DFT results

1. orthorhombic HfTa$_3$Ni$_2$ (Fmm2): r²SCAN N(E$_F$) with SOC 0.93 per eV per atom, cohesive energy with SOC 6.54 eV atom⁻¹
2. Rb6H2I3Br (C2/m): r2SCAN+rVV10 avg. Bader vol. (Rb) 31.6 Å³, avg. Bader vol. (H) 27.4 Å³, avg. Bader vol. (I) 60.7 Å³, avg. Bader vol. (Br) 47.7 Å³
3. monoclinic Ag$_5$BiSe$_5$ (C2/m): r²SCAN avg. Im ε$_{inter}$ for λ from 800 to 2500 nm 13
4. triclinic Y$_3$AuS$_6$ (P$\bar{1}$): r²SCAN V/N 23.1 Å³/atom
5. hexagonal SrNi$_2$Sn (P6$_3$/mmc): r²SCAN nickel 3d occupation number per atom 9.0, occupied Ni 3d band center relative to the Fermi level -1.62 eV, tin 5s occupation number per atom 1.5, occupied Sn 5s band center relative to the Fermi level -8.17 eV, tin 5p occupation number per atom 3.5, occupied Sn 5p band center relative to the Fermi level -3.07 eV
6. monoclinic Os$_2$As$_3$P (Pm): r²SCAN V/N 16.5 Å³/atom
7. orthorhombic Sc$_7$Rh$_2$S$_2$ (Imm2): r²SCAN bulk elastic modulus 93 GPa
8. orthorhombic Sc$_3$RhAg$_2$ (Cmmm): r²SCAN width of the energy range where the principal components of Re ε differ in sign 0.00 eV, avg. Im ε$_{inter}$ for λ from 800 to 2500 nm 18
9. tetragonal LaFe$_8$Si$_5$ (I4/mcm): r²SCAN volume magnetization μ$_{0M}$ 1.16 T, Fermi-level spin polarization -48 %
10. rhombohedral La$_6$CoRhPt$_2$ (R3): r²SCAN C$_{abs}$/V of a small sphere in water (400–700 nm) 19 μm²/μm³, C$_{abs}$/V of a small sphere in water (700–1350 nm) 5.5 μm²/μm³
11. monoclinic Al$_4$SiO$_8$ (C2/m): HSE calculated band gap 6.63 eV; vs experimental value: Al4SiO8 (mullite, Pbam): band gap 7.7 eV (single crystal, 2:1-mullite)
12. rhombohedral La$_2$Pd$_6$SnB (R$\bar{3}$m): r²SCAN imaginary part of the interband dielectric function at 0.5 eV 55, imaginary part of the interband dielectric function at 0.75 eV 28, imaginary part of the interband dielectric function at 1 eV 30, imaginary part of the interband dielectric function at 1.25 eV 25, imaginary part of the interband dielectric function at 1.5 eV 17, imaginary part of the interband dielectric function at 2 eV 15
13. triclinic Mg$_2$Co$_3$O$_8$ (P$\bar{1}$): r2SCAN+U largest spin magnetic moment in an atom-centered sphere 0.90 Bohr magnetons
14. rhombohedral AuZnBi (R$\bar{3}$m): HSE calculated band gap 0.00 eV
15. rhombohedral CaAg$_4$P$_2$ (R$\bar{3}$m): r²SCAN silver 4d occupation number per atom 9.9, occupied Ag 4d band center relative to the Fermi level -5.20 eV, phosphorus 3p occupation number per atom 4.4, occupied P 3p band center relative to the Fermi level -3.26 eV
16. monoclinic MnW$_2$Se$_2$S$_4$ (Pc): r2SCAN+rVV10 electron band mass 3.90 m_0
17. τ-Ta$_2$Co$_{21}$B$_6$: r²SCAN ΔE$_f$ -0.20 eV atom⁻¹
18. tetragonal Zr$_2$NbPd$_9$ (P4/mmm): r²SCAN volume magnetization μ$_{0M}$ 0.073 T, Fermi-level spin polarization 76 %
19. tetragonal BaRu$_4$Ge$_4$ (I4/m): r²SCAN ΔE$_f$ -0.34 eV atom⁻¹
20. tetragonal SrPdIn$_2$Ge (I4mm): r²SCAN first-neighbor distance r(Pd–Ge) 2.48 Å, first-neighbor distance r(Pd–In) 2.71 Å, first-neighbor distance r(Sr–Ge) 3.34 Å
21. orthorhombic SrAgSn (Imm2): r²SCAN first-neighbor distance r(Ag–Sn) 2.86 Å, first-neighbor distance r(Sr–Ag) 3.37 Å, first-neighbor distance r(Sr–Sn) 3.38 Å
22. monoclinic RbCeRhS$_3$ (P2$_1$/m): HSE max abs(m) in Ce atomic spheres 0.72 Bohr magnetons, max abs(m) in Rh atomic spheres 0.55 Bohr magnetons, max abs(m) in S atomic spheres 0.11 Bohr magnetons
23. monoclinic LiTlZrSe$_3$ (P2$_1$/m): r2SCAN+rVV10 shifted to the HSE06 gap calculated energy difference ΔE (absorption onset minus band gap) 0.34 eV, direct-transition absorption onset at α = 10 × 10⁴ cm⁻¹ 2.11 eV, optical absorption coefficient for vertical transitions at a wavelength of 589 nm 9.4 per μm, ideal solar cell efficiency η (thickness L = 0.5 μm, direct absorption) 23.6 %
24. BaAu2GeSe3S (P1): r2SCAN+rVV10 unsigned quadrupole coupling constant (QCC) of Ge 4.49 MHz, maximum germanium nuclear quadrupole resonance (NQR) frequency 0.727 MHz, electric field gradient (EFG) V$_{zz}$ at sulfur nuclei -12.3 ×10²¹ V/m², η of the EFG at S 0.93, unsigned quadrupole coupling constant (QCC) of S 20.7 MHz, maximum sulfur nuclear quadrupole resonance (NQR) frequency 11.7 MHz